DFT results

* fluorinated monoclinic HfO₂(1̄11) surface (18.3 F/nm²), intact adsorbed TaCl5, adsorbate coverage of 0.76 per nm²: r²SCAN on r²SCAN+rVV10 geometries (remark: the surface is metastable, as it has a lower form; partly dissociated, with a bond stretched by over 18%; a bond of the surface opens) ΔE_vac relative to the adsorbate-free surface -0.92 eV
* anti-aligned MgBr₂-on-ZrSe₂ bilayer in the AbC BaC registry, stacking listed bottom to top, anions in uppercase, layers strained to a common in-plane lattice constant: r²SCAN+rVV10 (remark: not checked against measurements) total energy relative to the AbC AcB stacking 7.79 meV per unit cell, interlayer distance between facing atomic planes 3.291 angstrom, potential step ΔV (upper minus lower vacuum) 80.4 mV, frequency of the shearing vibration between rigid layers 12.7 cm-1, out-of-plane rigid-layer mode frequency 30.2 cm-1, electron transfer from the bottom layer to the top layer -1.86 ×10¹² cm⁻²
* reaction CHC* + O* → C2* + OH* on the Rh(100) surface: harmonic transition-state theory on r²SCAN+rVV10//rev-vdW-DF2 (remark: the same calculation in rev-vdW-DF2 missed its lab check on barriers) log10 of the forward rate constant in site⁻¹ s⁻¹ at 200 °C and unit coverages -0.1, log10 of the forward rate constant in site⁻¹ s⁻¹ at 300 °C and unit coverages 2.1, log10 of the forward rate constant in site⁻¹ s⁻¹ at 400 °C and unit coverages 3.6, log10 kb (s⁻¹ per site, unit coverages) at 300 °C 8.7
* H-terminated Si(110) (apart from the reaction site), band of the Ge-H stretch of GeH bonded to Ge and two Si (one mode per cell) at the reacting site after the step AsH3(g) → AsH2* + H* (at two bonded surface atoms (bare Ge and bare Ge)), computational cell 1.3 nm² in area: PBEsol (remark: the product may have lower forms) harmonic vibrational frequency 1997 cm-1
* gas-phase dissociative ionization e⁻ + Nb(NMe2) → Nb + NMe2⁺ (rearranged) + 2 e⁻: B2GP-PLYP-D3(BJ)//ωB97X-D3(BJ) (remark: not checked against measurements) thermodynamic energy threshold E_thr at 0 K 9.32 eV
* Y- and H-doped o-Hf₀.₅Zr₀.₅O₂ (Pca2₁), Y on 6.25% of cation sites and H on 3.12% of anion sites, fully relaxed, one Hf₁₅Zr₁₅Y₂O₆₂H₂ special quasirandom structure (SQS), single-domain, x_1 along the long axis and x_3 along P, with P referenced to fluorite: r²SCAN (remark: not checked against measurements) piezo coefficient d33 -1.7 pm/V, piezo coefficient d31 -3.2 pm/V, piezo coefficient d32 -2.4 pm/V, piezo coefficient d15 -2.9 pm/V, piezo coefficient d24 7.2 pm/V, effective piezoelectric coefficient d33,f of a clamped film along c -3.36 pm/V
* polar orthorhombic Hf₀.₅Zr₀.₅O₂ (space group Pca2_1) with 6.25% of the cations replaced by Y and 6.25% by Ta, ε = -2% (biaxial), (001) film, Hf₁₄Zr₁₄Y₂Ta₂O₆₄ SQS supercell, uniform P reversal, spacer and polar layers trading places: r²SCAN+rVV10 (remark: this method missed its lab check; real films switch at far lower fields) Ec,int from the path's maximum slope, forward direction 13.9 MV/cm, intrinsic switching field from the maximum slope of the energy path, backward 14.1 MV/cm
* an N vacancy with added 2 H near the interface of Si3N4 on the polar faces of GaN, 1.5 Å into the amorphous Si3N4 from interface 1, the Ga face, (0001), of GaN against Si3N4: HSE06 (remark: one site in one model; its rebonding leaves an atom further out short of a bond; this method missed its lab check) one third of the trace of the 29Si hyperfine tensor A, atom with the most spin, charge state 0 -1022.8 MHz